Calculated properties

Pt4AgCu5(101) surface [P4/mmm, No. 123], t_film = 5.4 Å by HISS (remark: doubtful: it includes the strain energy of another functional's geometry) => E_surf 1.8 J/m^2
YPo [Fm-3m], (001) surface, 12.5 Å film by r2SCAN+rVV10 => E_surf 0.2 J/m^2
SrCaAuAl [Amm2], (110) surface, 10.9 Å film by LDA (remark: doubtful: it includes the strain energy of another functional's geometry) => E_surf 0.7 J/m^2
Hf6PtTe2 [P-62m], (10-10) surface, 19.8 Å film by r2SCAN => E_surf 1.3 J/m^2
Ba2PtPd [P21/m], (100) surface, 5.7 Å film by PBEsol => E_surf 0.4 J/m^2
W5Mo7(100) surface [C2/m, No. 12], t_film = 13.3 Å by r2SCAN => E_surf 3.2 J/m^2
Ta8Ir(110) surface [I4/mmm, No. 139], t_film = 20.5 Å by PET-OMAD-S (machine-learned potential) => E_surf 2.9 J/m^2
Co2Pt2Ni7(110) surface [C2/m, No. 12], t_film = 9.7 Å by optPBE-vdW (remark: doubtful: it includes the strain energy of another functional's geometry) => E_surf 2.4 J/m^2
TiNbCN(110) surface [I4_1md, No. 109], t_film = 6.1 Å by SevenNet-0 (machine-learned potential) => E_surf 2.5 J/m^2
FeSb2(010) surface [Pnnm, No. 58], t_film = 9.7 Å by PBEsol => E_surf 1.2 J/m^2
Pt3Sn2 [Pnma], (110) surface, 8.9 Å film by LDA (remark: doubtful: it includes the strain energy of another functional's geometry) => E_surf 1.6 J/m^2
Ta4W5 [I4/mmm], (101) surface, 6.1 Å film by PBEsol => E_surf 3.7 J/m^2
PtB(100) surface [I4/mmm, No. 139], t_film = 3.8 Å by r2SCAN => E_surf 2.0 J/m^2
Ca3Mg4Sc(110) surface [P4/mmm, No. 123], t_film = 8.0 Å by MS-B86bl (remark: doubtful: it includes the strain energy of another functional's geometry) => E_surf 0.7 J/m^2
K2VBr6(111) surface [Fm-3m, No. 225], t_film = 17.6 Å by PBEsol => E_surf 0.1 J/m^2
RaCa2Sb2(10-11) surface [P-3m1, No. 164], t_film = 11.9 Å by HSE06 => E_surf 0.4 J/m^2